Computed values

According to DFT-r2SCAN, LiSbSe2 [C2/c] has a net spin moment of 0.00 μ_B/atom. According to DFT-r2SCAN, Rb2SiF6 [Fm-3m, cubic] has a net spin moment of 0.00 μ_B/atom. At the DFT-r2SCAN level, TlScS2 [R-3m, rhombohedral] shows a net spin moment of 0.00 μ_B/atom. According to DFT-r2SCAN, RbVTeO6 [P1, triclinic] (remark: the magnetic order is undecided) has a net spin moment of 0.00 μ_B/atom. According to r²SCAN+rVV10, SbB5As4O20 [I-4] has a net spin moment of 0.00 μ_B/atom. At the DFT-r2SCAN level, BaCdAsH [P3m1, trigonal] shows a net spin moment of 0.00 μ_B/atom. According to r²SCAN+rVV10, Li2MgSe2 [P-3m1] has a net spin moment of 0.00 μ_B/atom. At the r²SCAN+rVV10 level, CaSn3As4 [R-3m, rhombohedral] shows a net spin moment of 0.00 μ_B/atom.